SrRh2Ga3 [P6/mmm] / r2SCAN / ΔHf -0.63 eV atom⁻¹
LaPdGa5 [P4/mmm] / r2SCAN / average Bader volume per La atom 20.9 Å3 / average Bader volume per Pd atom 20.1 Å3 / average Bader volume per Ga atom 19.6 Å3
(NH4)2Mn(SO4)F3 [P2_1/c] / r²SCAN+U+rVV10 shifted to the HSE06 gap / refractive index n at 28° from [100] (λ = 589 nm) 1.52 / refractive index n for 589 nm light polarised at 30° to the c axis 1.56 / RI at 589 nm (along b) 1.58
MoCrIr6 [P4/mmm], 193Ir Mössbauer spectrum / r2SCAN / ⟨δ⟩ relative to Ir metal 0.58 mm/s
KAlP2O7 [P2_1/c] / r2SCAN / electron occupation of the 3p subshell per potassium atom 6.0 / occupied K 3p band center relative to the valence band maximum -11.13 eV / electron occupation of the 3p subshell per aluminum atom 0.8 / occupied Al 3p band center relative to the valence band maximum -5.59 eV / electron occupation of the 3p subshell per phosphorus atom 1.1 / occupied P 3p band center relative to the valence band maximum -5.44 eV
BaMg3 [Cmcm] / r2SCAN / electric field gradient Vzz at Ba -5.35 ×10²¹ V/m² / asymmetry parameter η of the Ba EFG tensor 0.22 / absolute value of the nuclear quadrupole coupling constant of barium 30.5 MHz / frequency of the uppermost Ba NQR line 15.4 MHz
K3Zn2Cl2F5 [I4/mmm] / r2SCAN / ΔE(VB1–VB2) 0.29 eV
C8H32N4O16P4 [P-1] / r²SCAN+rVV10 / computed band gap Eg 6.20 eV
cotunnite-type MgH2 / r2SCAN / electron effective mass m* 0.49 mₑ
LaHI2 [R3m] / r²SCAN+rVV10 / volume per atom 30.0 Å³/atom
HfCoZn2 [Pmmn] / r2SCAN / largest local spin moment inside an integration sphere 1.22 Bohr magnetons
Sr4FePtO8 [Cmmm] / r²SCAN+U / 44 component of the elastic stiffness tensor in Voigt notation 61.7 GPa / 55 component of the elastic stiffness tensor in Voigt notation 58.0 GPa / 66 component of the elastic stiffness tensor in Voigt notation 61.4 GPa
CaCuN [C2/c] / HSE06 / computed band gap Eg 1.51 eV
Ti2Ni9Zn [P4/mmm] / r2SCAN / 3d-projected local density of states at the Fermi level per eV per titanium atom 0.24 / 3d-projected local density of states at the Fermi level per eV per nickel atom 0.53 / 3d-projected local density of states at the Fermi level per eV per zinc atom 0.013
Ca2InSi [P21/m] / r2SCAN / unscreened free-carrier plasma energy ħω_p 2.50 eV / minimum unscreened plasma energy over polarizations 1.46 eV / first (lowest) plasmon energy 12.28 eV / solar absorptance of an opaque sample 56 % / visible transmittance T_vis at a film thickness of 10 nm 29 % / bandwidth of hyperbolic dispersion 0.26 eV
TlSrPuBr6 [P-31c] / HSE06 / computed band gap Eg 3.35 eV